Calculations on KVTeO6(0001) surface (P-31c) with r2SCAN meta-GGA (remark: may be polar) yield a surface energy of 0.8 J/m². With r²SCAN+rVV10, we obtain for the (20-3) face of paralaurionite (Pb(OH)Cl) a surface energy of 0.3 J/m². With r²SCAN+rVV10, we obtain for the (211) surface of Mg2PtO4 (Imma) a surface energy of 1.9 J/m². Calculations on intermetallic Mg2InSn3(110) surface (Cmmm) with r2SCAN meta-GGA (remark: perhaps lowered by a distortion) yield a surface energy of 0.5 J/m².